harmonic transition-state theory on optB88-vdW//rev-vdW-DF2 run on Al(acac)* → Al* + acac* on the Co(0001) surface, acac: acetylacetonate (remark: the same calculation in rev-vdW-DF2 missed its lab check on barriers; DFT didn't follow the whole path) finished: 200 °C forward rate constant, log10(k/s⁻¹) = -5.5, 300 °C forward rate constant, log10(k/s⁻¹) = -2.7, 400 °C forward rate constant, log10(k/s⁻¹) = -0.7, common logarithm of the rate constant of the back reaction in s⁻¹ per site, at 300 °C and unit coverages = 11.2
DFT (PBEsol) run on (0001)-oriented β-Si3N4 with 6.0 NH2 and 6.0 NH surface species per nm², band of the twist of NH2 bonded to Hf and Si (mixed with the N-N stretch of NH2 bonded to Hf and N; wag of NH2 bonded to Hf and N; the higher in wavenumber of 2 such; 2 modes per cell) at the reacting site after the step N-HfCl3* + N2H4 → N-HfCl2(NHNH2)* + HCl (earlier: HfCl4 binds at N-H and loses Cl as HCl), supercell cross-section 1.5 nm² (remark: not checked against measurements; the product may have lower forms) finished: IR intensity per cell with the field normal to the surface = 2.3 km/mol
RPBE//r²SCAN+rVV10 run on amorphous SiO2 with 4.1 F per nm², ligand transfer F* + Al(C2H5)3 → C2H5* + AlF(C2H5)2, which hands C2H5 to a top Si atom (originally bonded to 3 O and 1 F), 1.45 nm² cell (remark: not checked against measurements; one patch of a glass that a learned potential made; the surface is metastable, as it has a lower form) finished: energy of the deepest minimum found relative to the separated reactants = -0.40 eV, ΔE_rxn from the most strongly bound state found to the separated products = -0.35 eV
optB88-vdW on rev-vdW-DF2 geometries run on unmodified HfO2(001) in the monoclinic phase, ordered monolayer of the carboxylic acid C13H23F3O2 (R-COOH → RCOO* + H*, R = 12,12,12-trifluorododecyl, H* on a surface anion), surface density 3.79 molecules per nm², 1 in each cell (remark: this kind of calculation missed its lab check; such changes were mostly too negative; the surface may rebuild to a lower form; includes a rearrangement of the surface) finished: work function change upon coating (vacuum level shift, no band bending) = -0.74 eV
r²SCAN on HSE06 geometries run on monoclinic ZrO2 (P21/c), Ca on Zr's site next to Cl on O's site, charge -2, spin 1/2, on the O site with 3 Zr at a mean 2.09 Å, about C1 symmetry, nucleus: O with 4 Zr at 2.13 to 2.23 Å, 2.16 Å from the atom with the most spin (remark: in a test radical the isotropic part was over 25% off the all-electron value) finished: ¹⁷O A_iso = -2.40 MHz, uniaxial hyperfine constant b of the oxygen-17 nucleus (A∥ = a + 2b) = -2.73 MHz
optB86b-vdW on r²SCAN geometries run on dinickel silicide (Ni2Si) (Pnma, No. 62), K substitutional on Si (KSi), chemical potentials bounded by the elemental phases or spontaneous vacancy formation, competing compounds not considered (remark: not checked against measurements) finished: solution energy of K under Ni-rich conditions, relative to bulk K = 3.97 eV, solution energy of K under Si-rich conditions, relative to bulk K = 5.58 eV
transition-state theory on HSE06-D3(BJ) on r²SCAN+rVV10 geometries run on one Ar guest atom on free-standing monolayer 1H-MoSe2 in which one Se of the top face is swapped for O (remark: not checked against measurements; bonds of the sheet break open; new bonds form within the sheet; assumes that the spin changes freely; rough, by a factor of ten or more; no tunnelling) finished: log10 k (through-sheet barrier-crossing rate k in s⁻¹ per opening, from gas at 1 bar, 25 °C) = -130.4, log10 k (through-sheet barrier-crossing rate k in s⁻¹ per opening, from gas at 1 bar, 400 °C) = -54.4
r²SCAN-D4//ωB97X-D3(BJ) run on reactant complex of the gas-phase protolysis Sc(Me-amd)Cp2 + N2H4 → Sc(Me-amd)(NH2NH)Cp + CpH, singlet; Me-amd: N,N'-dimethylacetamidinate (remark: not checked against measurements) finished: 298 K enthalpy referenced to the isolated reactants = -41.3 kJ mol⁻¹